Computed values

[LAK on r2SCAN geometries] amorphous InGaZnO4 quenched at 3 K/ps, Zn atom (neighbours O at 1.90, 1.93 and 2.04 Å; H at 1.71 Å; nearest metal Zn at 2.79 Å; 1.71 Å from the defect) at interstitial H (charge 0; as H on metal; nearest metals Zn at 1.7 Å, Zn at 1.7 Å, Ga at 2.8 Å, In at 3.1 Å and In at 3.2 Å) (remark: a learned potential made the glass; the structure isn't a minimum in HSE06; the isotropic part lacks core polarization; this form is never the stable one in HSE06): ⁶⁷Zn Fermi contact coupling constant = 1.0 MHz, ⁶⁷Zn hyperfine coupling Axx (smallest-magnitude principal value) = -1.0 MHz, intermediate-magnitude principal component of the zinc-67 hyperfine interaction = -11.5 MHz, ⁶⁷Zn hyperfine coupling Azz (largest-magnitude principal value) = 15.4 MHz